DFT results

| compound | space group | functional | remark | result |
|---|---|---|---|---|
| tetragonal Co2Na5S4Br | I4mm | LDA | doubtful: the gap is so narrow that the bands may be crossed or inverted | computed smallest valence-to-conduction band gap at the same k-point 0.188 eV |
| monoclinic WSr3S6 | C2/m | evGW@r²SCAN | - | computed E_g 1.50 eV |